Calculated properties

N adatom on clean Rh(111), surface concentration 1.01E14 cm-2 by RPBE → shortest bond length between an N atom of the adsorbate and an Rh atom of the surface 1.90 Å